Computed values

Mg3BiN (P6_3/mmc) by HSE => computed E_g (direct) 1.17 eV, computed E_g^SOC 0.74 eV
BaRuO3 (barium ruthenium trioxide) (Cmcm) by r²SCAN => computed E_g (direct) 0.71 eV
Rb4CaCl6 (R-3c) by HSE => computed E_g (direct) 6.45 eV
Cs3Pb4CuF12 (P2/m) by PBE0 => computed E_g (direct) 5.32 eV, computed E_g^SOC 4.28 eV, ρ_calc 5.50 g/cm3, energy above the lowest-energy combination of other phases 42 meV/atom
SnB2O4 (Pbcn) by HSE => computed E_g (direct) 3.34 eV
K3DyMgHfO6 (P6_322) by HSE (remark: 4f levels left out) => computed E_g (direct) 5.69 eV, computed E_g^SOC 5.64 eV
Na2B5C2N3 (C222_1) by HSE => computed E_g (direct) 2.49 eV
stannite-type CZGeS by B3LYP => computed E_g (direct) 1.74 eV, ρ_calc 4.12 g/cm3, energy above the lowest-energy combination of other phases 7 meV/atom; vs experimental value: band gap 2.25 eV (stannite, 300 K, direct), density 4.354 g/cm³ (stannite, 300 K, X-ray)
Ag2CrO4 (Pnma) by HSE => computed E_g (direct) 2.55 eV
Hf2N2Po (P4_2/nmc) by r²SCANh => computed E_g (direct) 1.63 eV, computed E_g^SOC 1.10 eV, ρ_calc 9.99 g/cm3, energy above the lowest-energy combination of other phases -11 meV/atom
PbCdTeO6 (P312) by HSE => computed E_g (direct) 2.53 eV
LiGeIrO4 (P4122) by HSE => computed E_g (direct) 3.98 eV, ρ_calc 7.52 g/cm3, energy above the lowest-energy combination of other phases -12 meV/atom